Task: estimate the r2SCAN on r2SCAN+rVV10 geometries result for a C atom (bonded to N and 3 C; C-N 1.50 Å, C-C 1.53 Å) of intact adsorbed W(NtBu)2(NMe2)2 on beta-Si$_3$N$_4$ (0001) (clean surface) (0.67 nm⁻² coverage) (remark: the surface is metastable, as it has a lower form; partly dissociated, with a bond stretched by over 18%).
Answer: ground-state q$_{Bader}$(C) 0.38 e, C Bader charge (core-hole state, incl. hole charge) -0.68 e and gain in QTAIM electron population of the adsorbate due to the core hole (exaggerates the charge transfer) 0.22

Task: estimate the r2SCAN on r2SCAN+rVV10 geometries result for a C atom (in C2H5OSb; bonded to 2 H, O and C) of the adsorbed product of the step O-H* + O-Sb(OEt)2* → (O)2Sb(OEt)* + EtOH (earlier: Sb(OEt)3 binds at O-H and loses OEt as EtOH) on SiO$_2$ (amorphous, 4.1 surface OH per nm²) (0.69 nm⁻² coverage) (remark: one small patch, and a learned potential made the glass; the surface is metastable, as it has a lower form; the product may have lower forms; less sure, as electrons probably drifted into a level that the hole pulls down).
Answer: C Bader charge (core-hole state, incl. hole charge) -0.56 e and gain in QTAIM electron population of the adsorbate due to the core hole (exaggerates the charge transfer) 0.11

Task: estimate the r2SCAN on r2SCAN+rVV10 geometries result for a C atom (in C12H29N3Ta; bonded to 2 H, N and C; one of 4 alike) of the adsorbed product of the step O-H* + Ta(NtBu)(NEt2)3 → O-Ta(NtBu)(NEt2)2* + HNEt2 on hydroxylated alpha-phase Al$_2$O$_3$ (0001) with 15.3 × 10¹⁴ bridging OH groups per cm² (0.73 nm⁻² coverage) (remark: the product may have lower forms).
Answer: ground-state q$_{Bader}$(C) 0.39 e, C Bader charge (core-hole state, incl. hole charge) -0.72 e, gain in QTAIM electron population of the adsorbate due to the core hole (exaggerates the charge transfer) 0.11 and CLS_max − CLS_min for C 1s over like atoms (initial state) 0.32 eV

Task: estimate the r2SCAN on r2SCAN+rVV10 geometries result for a C atom (bonded to 3 F and C; C-F 1.31 to 1.42 Å, C-C 1.55 Å) of intact adsorbed hexafluoroacetylacetone (enol) on F-terminated monoclinic HfO$_2$(001) (7.6 bridging F/nm²) (0.95 nm⁻² coverage) (remark: one of several forms of this termination; the surface is metastable, as it has a lower form; at best metastable, as a reacted form is lower).
Answer: ground-state q$_{Bader}$(C) 1.83 e, C Bader charge (core-hole state, incl. hole charge) 0.91 e and gain in QTAIM electron population of the adsorbate due to the core hole (exaggerates the charge transfer) 0.19

Q: What does r2SCAN on r2SCAN+rVV10 geometries give for a C atom (bonded to 2 H, N and C; C-N 1.47 Å, C-C 1.52 Å) of intact adsorbed SiH3(NEt2) on Ir(111) with a quarter monolayer of O adsorbed at fcc hollows in a (2×2) pattern (0.98 nm⁻² coverage) (remark: at best metastable, as a reacted form is lower)?
A: The ground-state q$_{Bader}$(C) is 0.36 e, the C Bader charge (core-hole state, incl. hole charge) is -0.73 e and the gain in QTAIM electron population of the adsorbate due to the core hole (exaggerates the charge transfer) is 0.42.